When Ru self-diffusion along the (10-11)[1-210] symmetric tilt grain boundary in hcp Ru is calculated with RPBE (remark: the same calculation in r2SCAN missed its lab check), the Em(V_Ru) along [12̄10] is 1.38 eV, the Em(V_Ru) along [101̄2̄] is 2.21 eV and the Em^SIA along [12̄10] for Ru is 0.85 eV.